First-principles data

compound & symmetry & case & theory & remark & result \\
\hline
gas-phase reaction Mo(C$_{6}$H$_{6}$)(CO)$_{2}$⁻ → Mo(C$_{6}$H$_{6}$)(CO)⁻ + CO & - & - & ωB97M-V//ωB97X-D3(BJ) & not checked against measurements & dissociation energy at 0 K 2.31 eV \\
anatase TiO$_{2}$ & - & iron incorporated on the titanium sublattice (Fe$_\text{Ti}$), charge -2, spin 2, about D2d symmetry, nucleus: Ti with 6 O at 1.87 to 2.02 Å, 3.02 Å from the atom with the most spin, mean of 4 alike & HSE06 & - & net spin on the atom (in its Voronoi cell) -0.001 electrons; net d spin on the atom (in its PAW sphere) -0.002 electrons \\
low-density a-InGaZnO$_{4}$ model with ρ = 5.53 g·cm⁻³ & - & In atom (bonded to 6 O; 3.02 Å from the defect) at interstitial H (charge -1; as a hydroxyl; nearest metals Zn at 2.3 Å, In at 2.6 Å, Zn at 2.9 Å, In at 2.9 Å and Ga at 2.9 Å) & LAK on r2SCAN geometries & such values missed their lab check, which had only other elements; a learned potential made the glass; metals trap two of the electrons, and in HSE06 such forms are almost never as stable as charge +1 & quadrupole coupling C_Q of ¹¹⁵In -250 MHz \\
cerium-doped Hf$_{0.5}$Zr$_{0.5}$O$_{2}$, antipolar orthorhombic phase (Pbca), dopant concentration 6.25% of cation sites & - & polar-phase (001) in-plane lattice, ε$_{∥}$ = +2%, this phase in its lowest-energy epitaxial orientation, single quasirandom Hf$_{15}$Zr$_{15}$Ce$_{2}$O$_{64}$ supercell & r2SCAN+rVV10 & - & volume per cation site 34.46 Å³; mean in-plane stress (positive if tensile) 7.5 GPa \\
ring-opening reaction of cyclo[CCCCHCHCH]* to adsorbed CCHCHCHCC over Ir(211) & - & - & harmonic transition-state theory on RPBE//rev-vdW-DF2 & - & log10 of the forward rate constant in s⁻¹ (200 °C) 0.9; log10 of the forward rate constant in s⁻¹ (300 °C) 3.0; log10 of the forward rate constant in s⁻¹ (400 °C) 4.5; log10 of the backward rate constant in s⁻¹ (300 °C) 3.6 \\
SiH2Cl2 adsorbed on hydroxylated β-Ga2O3(010), with 5.8 terminal OH and 5.8 bridging OH per nm² & - & coverage 0.73 per nm², intact & r2SCAN+rVV10 & at best metastable, as a reacted form is lower in r2SCAN+rVV10; a bond of the surface opens & shortest bond from adsorbate Cl to surface Ga 2.44 Å; shortest bond from adsorbate Si to surface O 1.77 Å; shortest hydrogen bond (O-H···Cl, from the surface's H to the acceptor) 2.13 Å; largest change in Si-Cl bond length on adsorption 0.292 Å; largest change in Si-H bond length on adsorption 0.100 Å \\
gaseous SiCl3OCH3 & - & - & PBE0-D3(BJ) & - & dipole moment 1.89 D; HOMO energy -9.10 eV; computed HOMO-LUMO gap 8.67 eV; zero-point energy 127.5 kJ/mol; standard entropy at 298 K 384 J/(mol K) \\
monoclinic ZrO$_{2}$ & - & hafnium incorporated on the zirconium sublattice (Hf$_\text{Zr}$), global-minimum configuration found for each charge state & HSE06 & not checked against measurements & lowest principal value of the elastic dipole (positive if it expands the crystal) (charge 0) -0.8 eV; middle principal value of the elastic dipole (positive if it expands the crystal) (charge 0) -0.5 eV; highest principal value of the elastic dipole (positive if it expands the crystal) (charge 0) -0.2 eV \\
alpha-quartz SiO$_{2}$ & P3$_{2}$21, #154 & native silicon interstitial (Si$_\text{i}$), N↑ − N↓ equivalent to 1 μB at q = +3 and 0 μB at q = +2 & HISS & one charge is never the lowest (negative U); an unsure charge correction; this method missed its lab check & transition level above valence band (+3/+2) 2.12 eV; transition level below conduction band (+3/+2) 6.85 eV \\
CaPd$_{2}$Al$_{3}$ & P6/mmm, #191 & r2SCAN-relaxed structure & LAK & - & product ρλ of resistivity and mean free path (constant mean free path, along a) 22.0 ×10⁻¹⁶ Ω m²; product ρλ of resistivity and mean free path (constant mean free path, along c) 13.1 ×10⁻¹⁶ Ω m²; product ρλ of resistivity and mean free path (constant mean free path, from the conductivity's mean over directions) 17.9 ×10⁻¹⁶ Ω m² \\
metal–ferroelectric–metal stack (P4mm BaTiO$_{3}$ (001) film, RuO$_{2}$ (110) electrodes with O termination, short-circuited) & - & 11 cation planes thick, ending in BaO, rutile RuO2 strained to fit the film, single domain & r2SCAN+rVV10 & not checked against measurements; an interface reacted; sensitive to spin & out-of-plane electric field in the film (negative if it opposes the polarization) -0.2 MV/cm \\
aluminum-doped wurtzite ZnO (8.33% of the cation sites) with 4.17% compensating cation vacancies & - & unstressed single-domain crystal, disorder represented by a single Zn$_{42}$Al$_{4}$O$_{48}$ quasirandom cell & PBEsol & the same calculation in r2SCAN+rVV10 missed its lab check & piezoelectric constant d33 12.3 pm/V; piezoelectric constant d31 -6.0 pm/V; piezoelectric constant d15 -13.0 pm/V; piezoelectric constant d33,f of a clamped film (along c) 6.39 pm/V \\
amorphous In-Ga-Zn-O (In:Ga:Zn = 1:1:4) & - & Zn atom (bonded to 3 O; to 4 O without the defect; 2.42 Å from the defect) at interstitial H (charge -1; as a hydroxyl; nearest metals Zn at 2.4 Å, Zn at 2.6 Å, Zn at 2.6 Å, Ga at 2.7 Å and In at 2.7 Å) & LAK on r2SCAN geometries & such values missed their lab check; a learned potential made the glass; the structure isn't a minimum in HSE06; it may ionize in a larger cell; metals trap two of the electrons, and in HSE06 such forms are almost never as stable as charge +1 & quadrupole coupling C_Q of ⁶⁷Zn 28.5 MHz \\
hydroxylated (0001) surface of wurtzite ZnO with 5.6 bridging OH groups per nm² & - & surface Zn atom (bonded to 3 O, and to O of the adsorbate; 1.4 Å below the adsorbate-free surface's top heavy atom) beside the adsorbed product of the step OH* + CF3COOH → O2CCF3* + H2O, adsorption density 0.92 nm⁻² & r2SCAN+rVV10 & the slab has an unscreened polarization field; the product may have lower forms & shortest bond length Zn-O 1.93 Å; longest bond length Zn-O 1.94 Å; bond length Zn-O (to the adsorbate) 2.04 Å \\
SiCl$_{4}$ on Mo(110) with one threefold-hollow O per two surface Mo atoms in a (2×1) arrangement & - & molecularly adsorbed at 0.89 per nm² & RPA@PBEsol//r2SCAN+rVV10 & not checked against measurements; at best metastable, as a reacted form is lower in r2SCAN+rVV10 & adsorption energy (negative if bound) -0.41 eV \\
bare W(110) & - & full inhibitor layer of (diethylamino)trimethylsilane (bound by SiMe3(NEt2) → SiC7H18N* + ½ H2), 1.48 nm² cell, 2.0 molecules per nm² & r2SCAN+rVV10 & - & work function 2.85 eV \\
cyclo[CH$_{2}$CH$_{2}$CH$_{2}$CHCHCH]* → chd* + H* on Cu(111) & - & chd: 1,3-cyclohexadiene & r2SCAN+rVV10//rev-vdW-DF2 & not checked against measurements & reaction energy (each species adsorbed separately) 0.28 eV \\
Hf$_{0.5}$Zr$_{0.5}$O$_{2}$ with the monoclinic P21/c structure and dual cation substitution by Y (6.25%) and Ta (6.25%) & - & polar-phase (001) in-plane lattice, ε$_{∥}$ = 0%, this phase in its lowest-energy epitaxial orientation, single quasirandom Hf$_{14}$Zr$_{14}$Y$_{2}$Ta$_{2}$O$_{64}$ supercell & r2SCAN+rVV10 & not checked against measurements & mean static permittivity (at fixed strain) 19.0; static permittivity normal to the film (at fixed strain, with its long axis along the film's normal and its twofold axis in the film's plane) 15.7; mean optical permittivity 4.77; lowest principal static permittivity (at fixed strain) 15.4; middle principal static permittivity (at fixed strain) 20.4; highest principal static permittivity (at fixed strain) 21.1 \\
gas-phase ion-pair formation e⁻ + tBu-amd → CH3C(N)NC(CH3)3⁻ + tBu⁺ + e⁻ & - & parent molecule: the neutral radical of the N,N'-di-tert-butylacetamidinato ligand & PBE0-D3(BJ)//ωB97X-D3(BJ) & not checked against measurements & thermochemical threshold energy at 0 K 7.58 eV \\
gas-phase reaction InMe2(StBu) → InMe2 + StBu & - & - & r2SCAN-D4//PBE0-D3(BJ) & not checked against measurements & bond dissociation enthalpy at 298 K 298.4 kJ/mol \\
formation of Rh(CO)$_{4}$ and H$_{2}$O from RhH(CO)$_{4}$ and OH via gas-phase abstraction & - & - & r2SCAN-D4//ωB97X-D3(BJ) & the same calculation in ωB97M-V missed its lab check on transition metals' reaction enthalpies & reaction enthalpy at 298 K -199.8 kJ/mol \\
diamond cubic Si & - & iron–aluminum defect pair (Fe$_\text{i}$–Al$_\text{Si}$), global-minimum configuration found for each charge state & HSE06 & - & change in formation energy at a hydrostatic volume change of -1.5% (charge 0) 87 meV; change in formation energy at a hydrostatic volume change of +1.5% (charge 0) -84 meV; change in formation energy at -2% biaxial strain in the (001) plane in the most favourable orientation (charge 0) 138 meV; change in formation energy at +2% biaxial strain in the (001) plane in the most favourable orientation (charge 0) -147 meV; change in formation energy at -1% strain under uniaxial stress along [110] in the most favourable orientation (charge 0) 21 meV; change in formation energy at +1% strain under uniaxial stress along [110] in the most favourable orientation (charge 0) -45 meV \\
one Ir atom on suspended single-layer 1T-HfS$_{2}$ with a closest-spaced pair of V_S, one per face & - & - & rev-vdW-DF2 on r2SCAN+rVV10 geometries & the same calculation in r2SCAN+rVV10 missed its lab check & binding energy (at its deepest site, against the free atom, positive if bound) 8.43 eV; energy relative to the free atom (at the transition state for passing through) -6.30 eV; energy relative to an adatom on the pristine sheet (at its deepest site) -3.20 eV; energy relative to an adatom on the pristine sheet (at the transition state for passing through) -1.07 eV \\
aqueous cleavage of the B-O bond of B(OH)2-OSi(OH)3 (a cluster model of borosilicate glass) by water (helped by acetic acid) & - & 3 extra explicit H2O, [etchant] = 1 M, associative pathway & r2SCAN-D4/SMD//B3LYP-D4 & this method missed its lab check; in ωB97M-V/SMD it lies below a neighboring minimum, so is no barrier from that side & Gibbs energy of the second transition state relative to the separated reactants (2 H transfers, 25 °C) 24.2 kJ/mol \\